orthorhombic Hf3Ti9Ga4N2 (Fmmm) by PET-OMAD-S (machine-learned potential) => shear modulus (VRH average) 48.54 GPa, polycrystalline Young's modulus (Hill) 129.1 GPa, highest phonon frequency at q = 0 for the cell used in the calculation 658.2 1/cm, mixing enthalpy with respect to P4/mmm Ti6Ga2N and P4/mmm Hf6Ga2N 14.94 meV/atom, Poisson's ratio (Voigt–Reuss–Hill average) 0.330, longitudinal acoustic velocity (polycrystalline average) 4.990 km/s
rhombohedral Ag2PbMnCl6 (R-3) by HISS => shear modulus (VRH average) 9.49 GPa, polycrystalline Young's modulus (Hill) 26.05 GPa, elastic stiffness c11 53.27 GPa, elastic stiffness c12 30.83 GPa, elastic stiffness c13 26.60 GPa, elastic stiffness c33 38.84 GPa
HfPt2S6 (R-3) by PET-OMAD-S+D3(BJ) (machine-learned potential) (remark: doubtful: it relaxed to a cell whose proportions differ from the given one's by over 8%) => shear modulus (VRH average) 25.33 GPa, polycrystalline Young's modulus (Hill) 65.31 GPa, elastic stiffness c11 128.7 GPa, elastic stiffness c12 53.32 GPa, elastic stiffness c13 36.40 GPa, elastic stiffness c33 42.61 GPa
orthorhombic PbCdSn2Te3Se (Pmmm) by PET-OMat-S (machine-learned potential) => shear modulus (VRH average) 19.90 GPa, polycrystalline Young's modulus (Hill) 51.55 GPa, highest phonon frequency at q = 0 for the cell used in the calculation 115.0 1/cm, Poisson's ratio (Voigt–Reuss–Hill average) 0.295, longitudinal acoustic velocity (polycrystalline average) 3.183 km/s, vt (polycrystal) 1.716 km/s